* BiSb$_{3}$Se$_{6}$, ultrathin sheet: HSE06@PBE calculated band gap 1.05 eV
* (100) Ge$_{2}$NiPt surface (Pmn2$_{1}$, orthorhombic), 5.4 Å thin film: PBEsol work function 4.64 eV
* (001) orthorhombic platinum silicide surface (Pnma, orthorhombic), 5.9 Å thin film: PBEsol surface energy 1.69 J/m2
* ordered ZnS$_{0.25}$Se$_{0.25}$Te$_{0.5}$ (P3m1, trigonal), neutral tellurium vacancy (site 1 of 2), 32-site supercell: PBE mean outward shift of the defect site's first shell of neighbours -0.106 Å, largest shift of a host atom 1.123 Å
* (11$\bar{2}$0) CdMgTe$_{3}$Zn surface (P3m1, trigonal), 6.8 Å thin film: PBE mean distance to the nearest neighbour 2.718 Å, distance between the film's outermost nuclei 5.113 Å, shortest distance between two atoms 2.611 Å
* t-tellurium, substitutional antimony, 5.56% Sb substitution: PBEsol lattice constant a 4.373 Å, change in volume per atom -0.369 %
* (010) CN$_{2}$NbTa$_{2}$ surface (Amm2, orthorhombic), 4.6 Å thin film: MACE-MPA-0 (machine-learned potential) surface energy 2.76 J/m2
* AuBe (P213), (001) surface, 9.3 Å film: PBEsol work function 4.80 eV
* HfZr2N3 (P-3m1), (10-10) surface, 8.3 Å film: PBE (remark: doubtful: it includes the strain energy of another functional's geometry) surface energy 2.55 J/m2
* Ge$_{2}$Si$_{3}$Sn (P3m1, trigonal), arsenic replacing germanium (site 1 of 2), 12.5% As substitution: WC (remark: doubtful) net spin moment of the cell 0.002 μB, largest spin moment on one atom 0.000 μB
* (110) PbSeSn$_{4}$Te$_{4}$ surface (I4mm, tetragonal), 6.4 Å thin film: PET-MAD-S 1.6 (machine-learned potential) surface energy 0.13 J/m2
* (11$\bar{2}$0) WC-type tantalum nitride surface, 5.9 Å thin film: r2SCAN (remark: doubtful: it includes the strain energy of another functional's geometry) surface energy 3.38 J/m2
* Ba$_{2}$NbO$_{6}$Zr (Fm$\bar{3}$m, cubic), iron replacing niobium, 1 of 4 replaced: LDA (remark: doubtful: it includes the strain energy of another functional's geometry) substitution energy 3.17 eV
* CuNaSe (P4/nmm, tetragonal), neutral sodium vacancy, 24-atom supercell, referenced to the pure elements: PBEsol defect formation energy 1.32 eV
* Ag$_{3}$Au$_{3}$Sn$_{2}$ (Amm2, orthorhombic), nickel replacing gold (site 2 of 2), 1 of 12 replaced: AM05 density of states within about 0.4 eV of the Fermi level 0.326 states/eV per atom
* Al$_{2}$BLaRu$_{2}$ (P4/mmm, tetragonal): PBEsol density of states within about 0.4 eV of the Fermi level 0.412 states/eV per atom
* PtTe (P6$_{3}$/mmc, hexagonal): PBEsol lattice constant a 4.221 Å, lattice constant c 5.547 Å, density 12.52 g/cm³, mean distance to the nearest neighbour 2.789 Å, shortest distance between two atoms 2.773 Å; vs experimental value: a = 4.111, c = 5.446 Å (NiAs type)
* Mg3Au (P63/mmc), Cu substituting for Mg (11-fold site), under -0.8% of biaxial strain in the (0001) plane, 1 in 24: PBE lattice constant a 4.669 Å, lattice constant c 8.539 Å, mean distance from the doped site to its 11 nearest neighbours 2.852 Å, change in volume per atom -0.425 %
* CHfNNb (R3m, rhombohedral), neutral antisite niobium on the hafnium sublattice, 28-atom supercell, referenced to the pure elements: r2SCAN defect formation energy 1.27 eV
* (010) CoFe$_{3}$NiPd surface (Amm2, orthorhombic), 3.7 Å thin film: PBEsol (remark: doubtful: it includes the strain energy of another functional's geometry) surface energy 2.41 J/m2
* N$_{2}$NiO$_{6}$ (Pa$\bar{3}$, cubic): LDA largest spin moment on one atom 1.532 μB
* CrCS (Pmn21), (100) surface, 7.2 Å film: LDA (remark: doubtful: the cell's symmetry or starting geometry may have kept it from a lower structure) surface energy 1.31 J/m2
* SrBe3O4 (P-62c), K substituting for Sr, 1 in 6: PBE (remark: doubtful: the moment doesn't fit the electron count, so bands are partly filled on this k-mesh) net spin moment of the cell 0.851 μB, largest spin moment on one atom 0.086 μB
* (110) bcc iron surface, 5.9 Å thin film: PBEsol work function 5.03 eV; vs experimental value: work function = 5 eV (single crystal, (110) face)